DFT results

MS2 run on ScKTe2 (space group P-3m1, No. 164) finished: E_f = -1.34 eV per atom
DFT (PBEsol) run on CsIF6 (space group R-3) finished: bulk modulus = 9 GPa